DFT results

beta-N₄Si₃, point defect Nᵢ, charge +2, spin 1/2, about Cs symmetry, nucleus: Si with 4 N at 1.67 to 1.74 Å, 1.74 Å from the atom with the most spin
functional: HSE06 hybrid DFT
remark: the isotropic part lacks core polarization
isotropic hyperfine interaction with the ²⁹Si nucleus: 5.20 MHz
anisotropic ²⁹Si hyperfine constant b (A∥ = a + 2b): -0.85 MHz

c-Si, Sn_Si-V_Si associate, charge +1, spin 1/2, about C2h symmetry, nucleus: Si with 4 Si at 2.35 to 2.36 Å, 3.89 Å from the atom with the most spin, mean of 4 alike
functional: HSE06 hybrid DFT
remark: sensitive to the k-mesh; the isotropic part lacks core polarization
isotropic hyperfine interaction with the ²⁹Si nucleus: -8.46 MHz
anisotropic ²⁹Si hyperfine constant b (A∥ = a + 2b): -2.96 MHz

4H-CSi (No. 186), N_C-P_C associate, 4H polytype, charge +1, spin 1/2, on the hexagonal site of C and the hexagonal site of C, about C1 symmetry, nucleus: Si with 4 C at 1.87 to 1.89 Å, 2.76 Å from the atom with the most spin
functional: DD-PBE0 on HSE06 geometries
remark: sensitive to the k-mesh; the isotropic part lacks core polarization
isotropic hyperfine interaction with the ²⁹Si nucleus: -28.1 MHz
anisotropic ²⁹Si hyperfine constant b (A∥ = a + 2b): -1.12 MHz

low quartz (O₂Si), F_O-P_Si associate, charge +1, spin 1/2, about C1 symmetry, nucleus: Si with 4 O at 1.59 to 1.68 Å, 2.97 Å from the atom with the most spin, mean of 2 alike
functional: PBEsol on HSE06 geometries
remark: this charge is never the stable one; the isotropic part lacks core polarization
isotropic hyperfine interaction with the ²⁹Si nucleus: 2.28 MHz
anisotropic ²⁹Si hyperfine constant b (A∥ = a + 2b): 0.37 MHz